r2SCAN gives rhombohedral Cd2SiF6 [R3m, #160] a computed direct band gap of 2.67 eV.
r2SCAN+D4 gives tetragonal GaPBr4Cl4 [P-4m2, #115] a ΔEf of -0.84 eV/atom.
HSE06 gives hexagonal Ca3SbN [P6_3/mmc, #194] a computed direct band gap of 1.55 eV and a computed band gap including spin-orbit coupling of 1.43 eV.
r2SCAN predicts that MgPd5Si [P4/mmm] has an unscreened plasma frequency ωp from the r²SCAN functional of 5.20 eV, a r2SCAN resistivity of a square wire of width 8 nm at 300 K of 14.4 micro-ohm cm, an electrical resistivity due to phonon scattering at 77 K, calculated with Ziman's formula and the r2SCAN functional of 1.30 micro-ohm cm, a r2SCAN phonon-limited TCR at 300 K of 0.36 % per K, a Drude momentum relaxation time at T = 300 K calculated with r²SCAN of 23.6 fs and a ratio of the largest to the smallest principal resistivity calculated with r2SCAN of 1.28.
r2SCAN gives trigonal TiVBe2Si2 [P-3m1, #164] a ΔEf of -0.39 eV/atom.
r2SCAN predicts that trigonal InGeO3 [P-31m, #162] has an electron effective mass of 0.26 m0.
vdW-DF3-opt2 predicts that triclinic HgPO2F2 [P-1, #2] has a volume per atom of 16.3 Å3/atom.
DD-r2SCANH with spin-orbit coupling gives triclinic CuC4N3 [P1, #1] a computed bandgap energy of 4.56 eV.
r2SCAN predicts that trigonal YAl2C2 [P-3m1, #164] has a ΔEf of -0.41 eV/atom.
a fit to the RPA's screening (on r2SCAN's bands) predicts that cubic zinc selenide has an inverse screening radius of 1.23 Å⁻¹.
r2SCAN gives triclinic CdMo3S4 [P1, #1] a volume per atom of 18.8 Å3/atom.
r2SCAN gives NaPt [P63/mmc] a ΔEf of 0.00 eV/atom.
r2SCAN predicts that hexagonal palladium hydride (PdH) [P6_3/mmc, #194] has a ΔEf of -0.04 eV/atom.
r2SCAN gives orthorhombic ScFeB2 [Pnma, #62] a ΔEf of -0.59 eV/atom.
r2SCAN+rVV10 gives tetragonal TlAlS2 [I-4m2, #119] a net magnetization of 0.00 μ_B/atom.
HSE06 predicts that orthorhombic TiO(SeO4) [P2_12_12_1, #19] has a computed direct band gap of 4.52 eV.
PBEsol predicts that RbK3BH4 [P-4m2] has a phonon-limited electrical resistivity at 300 K in the lowest-resistivity direction of 14.51 micro-ohm cm, a resistivity anisotropy ρ_max/ρ_min of 164.68, a resistivity due to phonon scattering at 77 K, calculated with Ziman's formula of 5.07 micro-ohm cm, a temperature coefficient of the phonon-limited resistivity at 300 K of 0.339 % per K, an electron mean free time in the Drude model at 300 K of 34.4 fs and a plasma frequency (PBEsol) of 2.56 eV.
r2SCAN gives NaSb(PO4)2 [R-3] a ΔEf of -2.10 eV/atom.
r2SCAN+rVV10 predicts that NaY2Po3 [P-3m1] has a volume per atom of 32.5 Å3/atom.
rev-vdW-DF2 gives BaHSCl [C2/m] a ΔEf of -1.61 eV/atom.
r2SCAN+rVV10 gives orthorhombic RbScCl4 [Cmcm, #63] a net magnetization of 0.00 μ_B/atom.
r2SCAN predicts that hexagonal Fe6GaAs [P-6m2, #187] has a volume per atom of 12.4 Å3/atom.
r2SCAN gives rhombohedral Sr6Si2NH [R-3, #148] a net magnetization of 0.00 μ_B/atom.
DD-RSH-CAM with spin-orbit coupling gives tetragonal CdIn2SiP4 [I-42m, #121] a computed bandgap energy of 2.08 eV.
r2SCAN gives Co3IrN [Pm-3m] a degree of spin polarization of the current of -23 %, a lowest intraband plasma frequency over all polarization directions of 4.67 eV, a free-carrier plasma frequency along the direction where it is highest of 4.67 eV, a resistivity scaling figure of merit ρ0 × λ of 7.8 10⁻¹⁶ Ω m², a ρλ along the best axis of 7.8 10⁻¹⁶ Ω m² and a (ρλ)_max (worst axis) of 7.8 10⁻¹⁶ Ω m².
HSE06 gives tetragonal PbSn11N16 [P-4m2, #115] a net magnetization of 0.00 μ_B/atom.
r2SCAN predicts that orthorhombic magnesium orthostannate (Mg2SnO4) [Cmmm, #65] (remark: or more) has a mh* along the heaviest direction of 50 m0.
r2SCAN+rVV10, harmonic predicts that InNbF6 [R-3] has a frequency of the lowest-lying optic mode at the Brillouin-zone centre (r²SCAN, imaginary taken as negative) of 23 1/cm, a r2SCAN frequency of the highest-lying Γ phonon before the LO-TO correction of 663 1/cm, a r2SCAN minimum phonon frequency ω_min over cell-doubling modes (< 0 if imaginary) of 21 1/cm, a frequency of the most unstable phonon mode from r2SCAN (negative, or 0 if all modes are stable) of 0 1/cm, a highest frequency in the r²SCAN phonon dispersion of 678 1/cm and an average phonon frequency ⟨ω⟩ calculated with r2SCAN of 250 1/cm.
Experiment gives AgAlS2 (I-42d) a refractive index of 2.3 (chalcopyrite). r2SCAN, of the electrons alone predicts that chalcopyrite silver aluminum sulfide [I-42d, #122] has a RI of 2.294 and an optical anisotropy Δn of 0.076.
r2SCAN gives orthorhombic sodium aurate (NaAuO2) [Cmcm, #63] a mass density of 7.13 g/cc, an energy relative to competing phases of 51 meV atom⁻¹ and an atomization energy per atom of 3.40 eV/atom.
PBE gives LiZn6Al [Fm-3m] a volume per atom of 15.1 Å3/atom.
r2SCAN gives rhombohedral La2PI [R-3m, #166] a net magnetization of 0.00 μ_B/atom.